Calculations on tetragonal Hg₃SiO₅ (space group P4/nmm, tetragonal) with MACE-MPA-0 (machine-learned potential) (remark: without LO-TO splitting) yield a top zone-centre optical mode of 839 cm-1.